- ilmenite potassium metaantimonate, (11-20) face, 8.2 Å thick layer: PBE+D3(BJ) (remark: doubtful: it includes the strain energy of another functional's geometry) E_surf 0.84 J m⁻²
- CdIn2 (C2/m), (001) surface, 7.6 Å film: DFT (PBE) (remark: doubtful: it includes the strain energy of another functional's geometry) E_surf 0.24 J m⁻²
- MgHgZnTe3 (P3m1), (11-20) face, 11.2 Å thick layer: PBE+D3 (remark: doubtful: it includes the strain energy of another functional's geometry) E_surf 0.35 J m⁻²
- argutite (germania), (110) face, 15.9 Å thick layer: rigid-ion Morse (force field) E_surf 1.92 J m⁻²
- Cd3SeTe2 (P3m1), (11-20) surface, 6.9 Å film: PET-MAD-S 1.6 (machine-learned potential) E_surf 0.32 J m⁻²
- Ga2Al3P2As3 (Cm), (010) surface, 7.9 Å film: PET-OMat-S (machine-learned potential) E_surf 0.70 J m⁻²
- fcc palladium, (111) face, 8.9 Å thick layer: LDA (VWN) (remark: doubtful: it includes the strain energy of another functional's geometry) E_surf 1.95 J m⁻² [observed: Pd (fcc, Fm-3m): mean surface energy = 2.1 J/m²]
- WMoN (P2/m), (110) surface, 4.9 Å film: DFT (PBE) E_surf 1.68 J m⁻²
- In2GaAlN4 (Cm), (010) face, 8.4 Å thick layer: DFT (PBE) E_surf 1.42 J m⁻²
- TaNbFe4Al2 (R-3m), (11-20) face, 10.4 Å thick layer: optB88-vdW (remark: doubtful: it includes the strain energy of another functional's geometry) E_surf 2.96 J m⁻²
- β-tin(IV) nitride (P63/m), (0001) face, 3.4 Å thick layer: DFT (PBE) (remark: doubtful: it includes the strain energy of another functional's geometry) E_surf 0.92 J m⁻²
- silicon dioxide (SiO2) (I-4), (110) face, 18.8 Å thick layer: DFT (PBE) E_surf 1.58 J m⁻² [observed: SiO2 (amorphous): mean surface energy = 0.27 J/m² (surface enthalpy)]
- In3P2As (Imm2), (100) surface, 6.3 Å film: DFT (PBEsol) E_surf 0.68 J m⁻²
- Al3P2As (Imm2), (010) face, 17.6 Å thick layer: MACE-MPA-0 (machine-learned potential) E_surf 0.87 J m⁻²
- layered LCO (R-3m), (11-20) face, 7.0 Å thick layer: RPBE E_surf 1.96 J m⁻²
- SrSnN2 (P4/nmm), (100) surface, 8.0 Å film: DFT (PBE) E_surf 0.78 J m⁻²
- CdSnTe2 (R-3m), (11-20) face, 6.7 Å thick layer: PET-OMAD-S (machine-learned potential) E_surf 0.45 J m⁻²
- Mo (Im-3m), (001) surface, 4.7 Å film: WC (remark: doubtful: it includes the strain energy of another functional's geometry) E_surf 3.76 J m⁻² [observed: Mo (Im-3m): mean surface energy = 1.96 J/m² (solid at melting point)]
- L10 NiFe (P4/mmm), (101) face, 6.2 Å thick layer: revPBE (remark: doubtful: it includes the strain energy of another functional's geometry) E_surf 1.96 J m⁻²
- ordered Sn0.5Ge0.5O2 (Cmmm), (010) face, 13.1 Å thick layer: WC (remark: doubtful: it includes the strain energy of another functional's geometry) E_surf 1.14 J m⁻²
- Ta2W2Mo (I4mm), (110) face, 4.6 Å thick layer: DFT (PBE) E_surf 2.92 J m⁻²
- α-LiSiNO, (100) face, 13.1 Å thick layer: DFT (PBEsol) (remark: doubtful: it includes the strain energy of another functional's geometry) E_surf 1.65 J m⁻²
- α-gallium(III) oxide (R-3c), (0001) face, 6.7 Å thick layer: DFT-LDA (remark: doubtful: it includes the strain energy of another functional's geometry) E_surf 1.48 J m⁻²
- TaW2 (Fmmm), (001) surface, 20.3 Å film: DFT (PBE) E_surf 3.25 J m⁻²
- InBP2 (P3m1), (11-20) face, 3.7 Å thick layer: DFT (PBE) E_surf 0.05 J m⁻²
- M'-YTaO4 (P2/c), (010) surface, 10.8 Å film: DFT (PBEsol) E_surf 0.74 J m⁻²
- ScInAlN3 (P3m1), (11-20) face, 6.2 Å thick layer: PET-OMAD-S (machine-learned potential) E_surf 2.06 J m⁻²
- ordered Zr0.2Ti0.8N (I4/mmm), (110) face, 6.4 Å thick layer: DFT-LDA E_surf 1.58 J m⁻²
- wurtzite aluminum nitride, (10-10) face, 10.8 Å thick layer: SCAN (remark: doubtful: it includes the strain energy of another functional's geometry) E_surf 2.37 J m⁻²
- C14 HfAl2 (P63/mmc), (10-10) surface, 9.1 Å film: MACE-MPA-0 (machine-learned potential) E_surf 1.66 J m⁻²
- TaVRu2 (P4/mmm), (110) surface, 10.3 Å film: WC (remark: doubtful: it includes the strain energy of another functional's geometry) E_surf 2.90 J m⁻²
- CsGaS2-mC16, (001) face, 8.3 Å thick layer: DFT (PBE) E_surf 0.36 J m⁻²